* monoclinic ZrO2 (P21/c), vacancy of O next to a vacancy of Zr, charge -3, spin 1/2, on the O site with 3 Zr at a mean 2.09 Å, about C1 symmetry, nucleus: Zr with 7 O at 2.06 to 2.28 Å, 3.39 Å from the atom with the most spin: DD-PBE0 on HSE06 geometries (remark: hardly checked against measurements for such a metal; the orbital term is left out, and may be large; the isotropic part lacks core polarization) ⁹¹Zr anisotropic hyperfine coupling constant b (A∥ = a + 2b) 0.58 MHz